Calculated properties

formula & symmetry & method & axial thermal expansivity (1/c)(dc/dT) at 300 K from the r2SCAN meta-GGA [10⁻⁶/K] \\
\hline
chalcopyrite cadmium tin phosphide & - & r²SCAN, quasi-harmonic to first order & 4.2 \\
Mg$_2$ZnN$_2$ & #139 & r²SCAN, quasi-harmonic to first order & 4.1 \\
tetragonal cadmium diphosphide & - & r²SCAN, quasi-harmonic to first order & 5.8 \\